DFT results

Compound & Space group & Method & Result \\
\hline
H-LaBO$_3$ & P2$_1$/m & r²SCAN & E$_f$ -3.33 eV per atom \\
Ta$_3$SiC & Cmcm & phonons alone in PBEsol, at 300 K & electron mean free path λ (300 K) 5.0 nm \\